compound  system  theory  remark  result
pristine Al(111)  ordered monolayer of the thiol C18H38S (R-SH → RS* + ½ H2, R = octadecyl), molecules packed at 4.84 per nm², 1 to a cell  BEEF-vdW on rev-vdW-DF2 geometries  this kind of calculation missed its lab check; such changes were mostly too negative; a thicker slab binds a little more weakly  change in work function on coating -0.76 eV
bare (10-10) surface of AlN  ordered monolayer of the thiol C11H24OS (R-SH → RS* + H*, R = 11-hydroxyundecyl, H* on a surface anion), molecules packed at 2.59 per nm², 2 to a cell  BEEF-vdW on rev-vdW-DF2 geometries  this kind of calculation missed its lab check; such changes were mostly too negative  change in work function on coating (the step in the vacuum level, with no band bending) -0.89 eV